DFT results

α-cristobalite SiO2(101) surface with 4.9 single silanols/nm², etch step (*O)3Si(NH2) + H2O(g) → (*O)3Si(OH) + NH3(g) (H2O replacing NH2), cell area 1.63 nm²; r²SCAN+rVV10; computed pre-reaction bandgap of the thin slab with surface states 6.04 eV; computed band gap E_g of the thin slab after reaction (surface states included, any gas-phase product removed) 6.53 eV